{"formula": "Br2Pb2Te", "sg": "R-3m", "xc": "LDA", "incompressibility [GPa]": 25}
{"formula": "Ga2O4Sr", "sg": "P21", "xc": "GGA-PBEsol", "isotropic shear modulus μ (Hill approximation) [GPa]": 36.75, "Young's modulus (Voigt–Reuss–Hill average) [GPa]": 93.47, "Poisson's ratio ν_H in the Hill approximation": 0.272, "longitudinal sound speed in the polycrystalline material [km s⁻¹]": 4.935, "polycrystalline shear wave velocity [km s⁻¹]": 2.763}
{"formula": "Au2CuPd5", "sg": "I4/mmm", "xc": "SevenNet-0 (machine-learned potential)", "elastic constant C44 [GPa]": 61.56, "Poisson's ratio ν_H in the Hill approximation": 0.392, "longitudinal sound speed in the polycrystalline material [km s⁻¹]": 4.045, "polycrystalline shear wave velocity [km s⁻¹]": 1.708, "θ_D from the mean sound velocity [K]": 229.7}
{"formula": "BaNiZn", "sg": "P63/mmc", "xc": "N12", "DOS within ~0.2 eV of E_F [states/eV per atom]": 0.506}
{"formula": "Cu3O4Zn", "sg": "Pmm2", "xc": "LDA", "calculated bandgap [eV]": 0.00}
{"formula": "NaAlSnPbO6", "sg": "R3", "xc": "GGA-PBEsol", "CBM effective mass [mₑ]": 0.26}
{"formula": "Cu2NiSi", "sg": "I4/mmm", "xc": "vdW-DF3-opt2", "mean atomic volume [Å³/atom]": 11.3}
{"formula": "CsZnSb", "sg": "P-6m2", "xc": "GGA-PBEsol", "mean atomic volume [Å³/atom]": 35.2}